Computed values

[r2SCAN meta-GGA] ScCoGa4Ge [P4/mmm]: cell volume per atom = 16.0 A^3/atom
[HSE06 hybrid DFT] PbCu12Be5Ge6Se24 [C2]: cell volume per atom = 21.2 A^3/atom
[r2SCAN meta-GGA] LiLaNd3AlO8 [Amm2]: cell volume per atom = 12.4 A^3/atom
[r2SCAN meta-GGA] HfAl2 [Cmmm]: cell volume per atom = 17.4 A^3/atom
[r2SCAN meta-GGA] LuO(OH) (lutetium oxyhydroxide) [I4/m]: cell volume per atom = 14.1 A^3/atom
[r2SCAN+rVV10] Rb2Bi2Hf3S10 [C2/m]: cell volume per atom = 28.3 A^3/atom
[DFT (PBEsol)] rhombohedral BiAlO3 [R3c]: cell volume per atom = 11.0 A^3/atom
[r2SCAN meta-GGA] Mn2Fe3NiSi2 [P42/nnm]: cell volume per atom = 11.1 A^3/atom